With DFT (r2SCAN), we obtain for Lu(TeO₃)F (P2₁/m) a 5d orbital population per Lu atom (occupied states) of 1.1, a lutetium 5d band centre (filled states only, valence band top at zero) of -3.47 eV, a 4f orbital population per Lu atom (occupied states) of 14, a lutetium 4f band centre (filled states only, valence band top at zero) of -1.81 eV, a 5s orbital population per Te atom (occupied states) of 1.3 and a tellurium 5s band centre (filled states only, valence band top at zero) of -7.91 eV.
Calculations on ScPd₈In₂ (C2/m) with DFT (r2SCAN) yield a 5p orbital population per In atom (occupied states) of 2.0 and an In 5p-band center vs. E_F (occupied states) of -3.70 eV.
With DFT (r2SCAN), we obtain for NbCuGe (P4/nmm) a 4p orbital population per Ge atom (occupied states) of 3.1 and a Ge 4p-band center vs. E_F (occupied states) of -4.16 eV.
With DFT (r2SCAN), we obtain for LiTlCdO₃ (P2₁/m) a 6s orbital population per Tl atom (occupied states) of 0.8, a thallium 6s band centre (filled states only, valence band top at zero) of -5.06 eV, a 6p orbital population per Tl atom (occupied states) of 0.8, a thallium 6p band centre (filled states only, valence band top at zero) of -2.93 eV, a 4d orbital population per Cd atom (occupied states) of 9.9 and a cadmium 4d band centre (filled states only, valence band top at zero) of -6.57 eV.
With DFT (r2SCAN), we obtain for Ba₂Pt₉Ga₁₆ (Immm) a 5p orbital population per Ba atom (occupied states) of 5.9, a Ba 5p-band center vs. E_F (occupied states) of -13.30 eV, a 5d orbital population per Pt atom (occupied states) of 9.0, a Pt 5d-band center vs. E_F (occupied states) of -3.83 eV, a 4s orbital population per Ga atom (occupied states) of 1.1 and a Ga 4s-band center vs. E_F (occupied states) of -6.68 eV.
With DFT (r2SCAN), we obtain for Ba₂Zn₅Si (Cmcm) a 5p orbital population per Ba atom (occupied states) of 6.0, a Ba 5p-band center vs. E_F (occupied states) of -13.43 eV, a 3d orbital population per Zn atom (occupied states) of 10, a Zn 3d-band center vs. E_F (occupied states) of -7.34 eV, a 3p orbital population per Si atom (occupied states) of 4.1 and a Si 3p-band center vs. E_F (occupied states) of -1.73 eV.
With DFT (r2SCAN), we obtain for BiSc₆Se₃S₂ (C2/m) a 6s orbital population per Bi atom (occupied states) of 1.6, a Bi 6s-band center vs. E_F (occupied states) of -11.80 eV, a 6p orbital population per Bi atom (occupied states) of 4.0, a Bi 6p-band center vs. E_F (occupied states) of -3.04 eV, a 3d orbital population per Sc atom (occupied states) of 1.9 and a Sc 3d-band center vs. E_F (occupied states) of -3.16 eV.
Calculations on TaNb2AlB8 (P6/mmm) with DFT (r2SCAN) yield a 5d orbital population per Ta atom (occupied states) of 3.9, a Ta 5d-band center vs. E_F (occupied states) of -5.06 eV, a 4d orbital population per Nb atom (occupied states) of 4.1, a Nb 4d-band center vs. E_F (occupied states) of -4.19 eV, a 3p orbital population per Al atom (occupied states) of 1.4 and an Al 3p-band center vs. E_F (occupied states) of -8.72 eV.